1. Mg2 Pd9 Ta1 (P4/mmm), v_Pd⁰ (site 3 of 4), supercell size: 24 atoms, reference: pure elements: r²SCAN defect formation energy 1.56 eV